Compound	Symmetry	Case	Method	Remark	Result
SrCaTiPtO6	No. 82	-	r2SCAN	-	ω_max(Γ) of the simulation cell 804.7 cm-1
AgCuCdSiSe4	No. 82	-	PBEsol	-	elastic tensor component C33 75.87 GPa; elastic tensor component C44 27.08 GPa; VRH Poisson's ratio 0.359; polycrystalline P-wave velocity 4.031 km/s; transverse elastic wave velocity in the polycrystal 1.892 km/s; θ_D from the mean sound velocity 221.8 K
Cu3Au-type Ni3Sn	-	+1.5% (001) biaxial strain	HSE12	without LO-TO splitting	maximum zone-center phonon frequency (no LO-TO splitting) 255 cm-1
CoPdZn10	No. 12	-	PBEsol	without LO-TO splitting	maximum zone-center phonon frequency (no LO-TO splitting) 231 cm-1
rock-salt PbSe	Fm-3m	-0.5% biaxial strain in the (110) plane	rVV10	-	ΔE vs. the undeformed cell 0.439 meV/atom; direction-averaged in-plane stress σ_ip (positive for tension) -0.466 GPa
In2Ga2Al2SbAs5	No. 1	-	HSE06	-	ω_max(Γ) of the simulation cell 357.9 cm-1; alloy formation enthalpy from the Cc parent compounds InGaAlAs3 and InGaAlSb3 7.790 meV/atom
Pb5SSe3Te	No. 160	-	GW (G₀W₀@r2SCAN)	-	computed energy band gap 0.80 eV
ZrSn2Se4Te2	No. 156	-0.75% (0001) biaxial strain	LDA	-	mean atomic volume 26.0 Å³ per atom